According to r2SCAN + T-matrix and Boltzmann transport, substitutional tin on the zinc site in wurtzite zinc oxide (P6$_3$mc) (defects of charge +2 at 1×10²⁰ cm⁻³, 300 K, single-mode relaxation time approximation, no scattering by free electrons or holes) (remark: this method missed its lab check on dopants that give free carriers; the defect's scattering is probably a little low; the change in the bonds probably reaches beyond the atoms calculated) has a 50% accumulation frequency of the lattice thermal conductivity of 1.9 THz and a phonon MFP Λ at κ$_{cum}$/κ$_L$ = 50% of 92 nm.

At the RPBE//r2SCAN+rVV10 level, the reaction O(surface) + 2 HF(g) → 2 F(surface) + H2O(g) on rearranged F-bearing amorphous SiO$_2$ surface in which 1.4 O atoms per nm² have each been replaced by 2 F (1.45 nm² surface cell) (remark: not checked against measurements; one patch of a glass that a learned potential made) shows a mean energy of reaction for building up this coverage from zero of -1.13 eV and an incremental reaction energy, averaged from 0.7 per nm² up to this coverage of -1.00 eV.

According to DFT-HSE06, substitutional phosphorus on the oxygen site in indium gallium zinc oxide (R3m) (at the 3a Wyckoff position with 3 Ga nearest neighbours, average distance 1.91 Å) (remark: a lower state may be missing; the host's gap may be too narrow; not checked against measurements) has a (+/3+) defect level above the top of the valence band of 1.95 eV and a (+/3+) defect level below the bottom of the conduction band of 1.09 eV.

At the rev-vdW-DF2 level, the reaction RuO(dmpd)* → RuO* + dmpd* on Ru(10-11) (dmpd: 2,4-dimethylpentadienyl) (remark: this method missed its lab check) shows a barrier height from the adsorbed reactant to the transition state of 0.48 eV.

According to HISS, a near-interface C dangling bond (three C–Si back bonds) in Al$_2$O$_3$/4H-SiC(0001) after H addition (C-face (000-1) 4H-SiC under study at interface 2 with Al$_2$O$_3$, defect depth 1.1 Å in the 4H-SiC) (remark: one site in one model; shallow levels aren't counted; a lower structure may be missing) has an energetically favored charge state across the whole 4H-SiC bandgap of 0.00 e.

According to HSE06 (relaxed in HSE06), N_O in amorphous In-Ga-Zn-O (In:Ga:Zn = 4:2:3) (O site with bonds of 1.82 Å to Ga, 1.97 and 2.02 Å to Zn and 2.26 Å to In before substitution) (remark: a learned potential made the glass; not checked against measurements, and a related check on crystals missed; the RPA puts such levels lower in energy; one site in one model) has a (−/+) defect level below the bottom of the conduction band of 0.94 eV.

At the PBEsol (partly with r2SCAN force constants) + T-matrix and Boltzmann transport level, B on Ga's site in wurtzite GaN (P63mc) (neutral, 1e20 defects/cm³) (remark: the same calculation in r2SCAN missed its lab check; from a small supercell, whose images affect the defect strongly) shows a lattice thermal conductivity perpendicular to the c axis at room temperature of 148 W/mK and a phonon thermal conductivity parallel to the c-axis at room temperature of 142 W/mK.

At the ωB97M-V//ωB97X-D3(BJ) level, the gas-phase dissociative electron attachment e⁻ + GeMe3(OCH2CF3) → GeMe2(OCH2CF3) + CH3⁻ (remark: not checked against measurements) shows a thermochemical onset at 0 K of 3.38 eV.